Computed values

compound	space group	method	result
Y3Ag4AsS8	R-3m	HSE06	calculated band-gap energy (incl. SOC) 1.20 eV
BaCa2AgF8	P-1	r2SCAN	bulk elastic modulus 59 GPa